Task: estimate the DFT-LDA result for anatase-type TiO2 with 4 substitutional V and 1 vacancy, all on the Ti sublattice, per 12-formula-unit cell (lowest-energy configuration found, zero stress) (remark: the same calculation in r2SCAN+rVV10 missed its lab check; these methods wrongly put other TiO2 phases below rutile).
Answer: total energy with respect to the rutile phase -24.8 meV per formula unit

Q: What does r2SCAN+rVV10 give for the anatase polymorph of TiO2 doped substitutionally with 1 Bi (for Ti) and interstitially with 1 H per 16 formula units (lowest-energy configuration found, zero stress) (remark: this method missed its lab check; the rutile cell can't hold a distortion that may lower it; these methods wrongly put other TiO2 phases below rutile)?
A: The total energy with respect to the rutile phase is 18.3 meV per formula unit.

Q: What does DFT-LDA give for anatase-phase TiO2 in which 1 Sc and 1 P replace Ti atoms in a cell of 16 formula units (lowest-energy configuration found, zero stress) (remark: the same calculation in r2SCAN+rVV10 missed its lab check; these methods wrongly put other TiO2 phases below rutile)?
A: The total energy with respect to the rutile phase is -15.0 meV per formula unit.

Q: What does HSE06 on r2SCAN+rVV10 geometries give for an α-PbO2-type TiO2 supercell of 16 formula units with 3 Ti replaced by Sb and another 1 by Li (lowest-energy configuration found, zero stress) (remark: the same calculation in r2SCAN+rVV10 missed its lab check; the rutile cell can't hold a distortion that may lower it; these methods wrongly put other TiO2 phases below rutile; the α-PbO2-type cell's phonons weren't tested)?
A: The total energy with respect to the rutile phase is 18.8 meV per formula unit.

Q: What does DFT-LDA give for anatase TiO2 with 1 Zn for Ti and 1 W for Ti in 16 formula units (lowest arrangement found, stress-free) (remark: the same calculation in r2SCAN+rVV10 missed its lab check; these methods wrongly put other TiO2 phases below rutile)?
A: The total energy with respect to the rutile phase is 4.9 meV per formula unit.

Q: What does GGA-PBEsol give for anatase TiO2:Sc,Cl (1 Sc replacing Ti, 1 Cl replacing O, 16-formula-unit cell) (lowest-energy configuration found, zero stress) (remark: the same calculation in r2SCAN+rVV10 missed its lab check; the rutile cell can't hold a distortion that may lower it; these methods wrongly put other TiO2 phases below rutile)?
A: The total energy with respect to the rutile phase is -26.9 meV per formula unit.

Q: What does GGA-PBEsol give for anatase-phase TiO2 in which 3 P and 1 Li replace Ti atoms in a cell of 16 formula units (lowest-energy configuration found, zero stress) (remark: the same calculation in r2SCAN+rVV10 missed its lab check; the rutile cell can't hold a distortion that may lower it; these methods wrongly put other TiO2 phases below rutile)?
A: The total energy with respect to the rutile phase is -28.6 meV per formula unit.

Task: estimate the DFT-LDA result for V/Li co-substituted anatase TiO2 with 3 V and 1 Li on the Ti sublattice per 16 f.u. (lowest-energy configuration found, zero stress) (remark: the same calculation in r2SCAN+rVV10 missed its lab check; these methods wrongly put other TiO2 phases below rutile).
Answer: total energy with respect to the rutile phase -28.5 meV per formula unit

Q: What does DFT-LDA give for an α-PbO2-type TiO2 supercell of 16 formula units with 1 Ti replaced by Ga and another 1 by P (lowest-energy configuration found, zero stress) (remark: the same calculation in r2SCAN+rVV10 missed its lab check; the rutile cell can't hold a distortion that may lower it; these methods wrongly put other TiO2 phases below rutile; the α-PbO2-type cell's phonons weren't tested)?
A: The total energy with respect to the rutile phase is -43.6 meV per formula unit.

Q: What does HSE06 on r2SCAN+rVV10 geometries give for anatase-phase TiO2 in which 4 Mg and 8 Sb replace Ti atoms in a cell of 12 formula units (lowest-energy configuration found, zero stress) (remark: the same calculation in r2SCAN+rVV10 missed its lab check; these methods wrongly put other TiO2 phases below rutile)?
A: The total energy with respect to the rutile phase is 311.1 meV per formula unit.

Task: estimate the HSE06 on r2SCAN+rVV10 geometries result for anatase TiO2 with 2 W for Ti and 1 Ti vacancy in 16 formula units (lowest arrangement found, stress-free) (remark: the same calculation in r2SCAN+rVV10 missed its lab check; these methods wrongly put other TiO2 phases below rutile).
Answer: total energy with respect to the rutile phase -51.7 meV per formula unit